Computed values

orthorhombic ordered In₀.₆Ga₀.₄P₀.₆As₀.₄ (No. 44), -1% biaxial strain parallel to (001) | PBEsol | frequency of the lowest Γ-point optical mode (negative values denote imaginary frequencies): 47.43 1/cm
rhombohedral Cd₃Pb₂S₃Te₂ (No. 160) | HSE06 | m_e*: 0.32 m_0